Compound & Space group & Case & Theory & Result \\
\hline
LaPd2As2 & I4/mmm & - & MACE-MPA-0 (machine-learned potential) & volume 19.7 Å³ per atom \\
dreyerite (BiVO₄) & - & - & HSE06 hybrid DFT & calculated energy band gap 3.73 eV \\
monoclinic Hf₂TiS₅Se & No. 8 & uniaxial strain ε = +4.5% along [100] & RS-DDH & calculated energy band gap 1.10 eV \\
orthorhombic Ti₂PtAu & No. 65 & - & r2SCAN meta-GGA & DOS near EF (about ±0.2 eV) 1.040 states/eV per atom; avg. Fermi velocity vF 3.911 10⁵ m/s; free-carrier plasma energy averaged over all directions 5.641 eV; direction-averaged ρλ 7.127 10⁻¹⁶ Ω m² \\
tetragonal MgCd₂S₃ & No. 119 & - & DFT (PBEsol) & lowest optical-branch frequency at the BZ center (negative for an imaginary mode) 49.08 cm^-1; lattice thermal conductivity at 300 K, averaged over x, y and z 9.320 W m-1 K-1; lattice thermal conductivity κ⊥ (normal to c) at 300 K 10.20 W m-1 K-1; lattice thermal conductivity (κxx + κyy + κzz)/3 at 300 K with one isotope per element 9.590 W m-1 K-1 \\
trigonal ZrGe₂O₆ & No. 162 & - & PET-MAD-S 1.6 (machine-learned potential) & single-crystal elastic constant C44 140.1 GPa; Voigt-Reuss-Hill Poisson ratio ν_VRH 0.273; polycrystalline longitudinal sound velocity 8.072 km s⁻¹; isotropic aggregate VS 4.508 km s⁻¹; Debye temperature (elastic) 683.0 K \\
tetragonal NaAgPo & No. 129 & - & HSE06 hybrid DFT & calculated energy band gap 0.26 eV \\
monoclinic BiGaO₃ & No. 8 & - & HSE06 hybrid DFT & cell parameter a 5.265 Å; b lattice parameter 5.232 Å; lattice parameter c 4.789 Å; crystallographic density Dx 8.238 g cm⁻³; average nearest-neighbor distance 1.946 Å; lattice angle β of the conventional cell 93.42 degrees \\